crystal  space group  case  method  result
RuNbO4  #109  (110) surface, terminated by 2 O, with RuNb beneath  DFT-r2SCAN  magnetization integrated within the sphere around each topmost Ru atom 0.70 Bohr magnetons
CePt  #63  (110) surface, Ce-terminated, with Pt beneath  DFT-r2SCAN  magnetization integrated within the sphere around each topmost Ce atom 1.12 Bohr magnetons
Ag6VF12  R-3  (0001) surface, ending in 3 F over 3 F and 3 Ag  DFT-r2SCAN  magnetization integrated within the sphere around each topmost V atom 0.29 Bohr magnetons
CuNiCr2O8  #12  (100) surface, O-terminated, with O and Cr beneath  r2SCAN+U  magnetization integrated within the sphere around each topmost Ni atom 1.66 Bohr magnetons; magnetization integrated within the sphere around each topmost Cu atom 0.65 Bohr magnetons